* gaseous Co(MeCp)(C4H6), name: (butadiene)(methylcyclopentadienyl)cobalt: ωB97M-V without VV10//ωB97X-D3(BJ) (remark: not checked against measurements) α_iso (static, electronic) 20.2 Å3